Calculated properties

Task: estimate the r2SCAN+rVV10 result for Sc/F co-doped o-Hf0.5Zr0.5O2 (nonpolar Pbcn, Sc on 6.25% of cation sites, F on 3.12% of anion sites) (unstressed, disorder represented by a single Hf15Zr15Sc2O62F2 quasirandom cell).
Answer: effective coordination number of Sc 5.9, average bond length lav of Sc 2.093 angstrom, effective coordination number of Hf 5.8, average bond length lav of Hf 2.078 angstrom, effective coordination number of Zr 5.8 and average bond length lav of Zr 2.094 angstrom

Q: What does r2SCAN+rVV10 give for Sc-substituted Pbca Hf0.5Zr0.5O2 (antipolar orthorhombic), Sc/(all cations) = 6.25%, compensating O vacancy site fraction = 1.56% (Hf15Zr15Sc2O63 SQS supercell, one configuration, matched to the polar phase's (111) plane at -3% biaxial strain, own lowest-energy orientation)?
A: The effective coordination number of Sc is 6.3, the average bond length lav of Sc is 2.112 angstrom, the effective coordination number of Hf is 6.7, the average bond length lav of Hf is 2.110 angstrom, the effective coordination number of Zr is 6.7 and the average bond length lav of Zr is 2.122 angstrom.

Q: What does r2SCAN+rVV10 give for tetragonal (P42/nmc) ZrO2 with Sc on 6.25% of the cation sites and Mo on 3.12% of the cation sites (stress-free, one quasi-random Zr29Sc2MoO64 cell)?
A: The effective coordination number of Sc is 6.4, the average bond length lav of Sc is 2.163 angstrom, the effective coordination number of Zr is 6.7, the average bond length lav of Zr is 2.154 angstrom, the effective coordination number of Mo is 4.0 and the average bond length lav of Mo is 1.802 angstrom.

Q: What does r2SCAN+rVV10 give for HfO2 in the polar orthorhombic Pca2_1 structure with Sc replacing 6.25% of the cations and O vacancies on 1.56% (compensating) and 3.12% (uncompensated) of the O sites (unstressed, disorder represented by a single Hf30Sc2O61 quasirandom cell)?
A: The effective coordination number of Sc is 6.2, the average bond length lav of Sc is 2.133 angstrom, the effective coordination number of Hf is 6.5, the average bond length lav of Hf is 2.124 angstrom, the effective coordination number of O is 3.4 and the average bond length lav of O is 2.124 angstrom.

Task: estimate the r2SCAN+rVV10 result for HfO2:Sc (6.25 cat%) in the monoclinic P21/c phase with compensating V_O on 1.56% of sites (Hf30Sc2O63 SQS supercell, one configuration, matched to the polar phase's (001) plane at +1% biaxial strain, own lowest-energy orientation).
Answer: effective coordination number of Sc 6.2, average bond length lav of Sc 2.135 angstrom, effective coordination number of Hf 6.7, average bond length lav of Hf 2.130 angstrom, effective coordination number of O 3.4 and average bond length lav of O 2.131 angstrom

Task: estimate the r2SCAN+rVV10 result for (Sc, Nb) co-doped monoclinic ZrO2 (P21/c) with 12.5% Sc and 12.5% Nb on the cation sites (unstressed, disorder represented by a single Zr24Sc4Nb4O64 quasirandom cell).
Answer: effective coordination number of Sc 6.4, average bond length lav of Sc 2.144 angstrom, effective coordination number of Zr 6.7, average bond length lav of Zr 2.137 angstrom, effective coordination number of Nb 6.4 and average bond length lav of Nb 2.040 angstrom

Q: What does r2SCAN+rVV10 give for Sc-doped tetragonal (P42/nmc) Hf0.5Zr0.5O2 with Sc on 12.5% of cation sites and compensating vacancies on 3.12% of O sites (Hf14Zr14Sc4O62 SQS supercell, one configuration, matched to the polar phase's (001) plane at -2% biaxial strain, own lowest-energy orientation)?
A: The effective coordination number of Sc is 6.3, the average bond length lav of Sc is 2.141 angstrom, the effective coordination number of Hf is 6.8, the average bond length lav of Hf is 2.138 angstrom, the effective coordination number of Zr is 6.8 and the average bond length lav of Zr is 2.152 angstrom.

Task: estimate the r2SCAN+rVV10 result for scandium and tantalum co-doped ZrO2, antipolar orthorhombic phase (Pbca), at 6.25% and 6.25% of cation sites, respectively (unstressed, disorder represented by a single Zr28Sc2Ta2O64 quasirandom cell).
Answer: effective coordination number of Sc 6.8, average bond length lav of Sc 2.167 angstrom, effective coordination number of Zr 6.8, average bond length lav of Zr 2.147 angstrom, effective coordination number of Ta 6.8 and average bond length lav of Ta 2.051 angstrom